Computed values

We ran PBEsol ΔSCF on r²SCAN+rVV10 geometries on an F atom (bonded to Mo; F-Mo 1.81 Å) of intact adsorbed MoF6 on HfO2(-111) (monoclinic, fluorinated, F coverage 18.3 nm⁻²) (surface concentration Γ = 0.76 nm⁻²) (remark: not checked against measurements; the surface is metastable, as it has a lower form; a bond of the surface opens; less sure, as electrons probably drifted into a level that the hole pulls down) and found that its EB(F 1s) − EB(F 1s, F bonded to Mo in MoF6 gas) is 0.32 eV.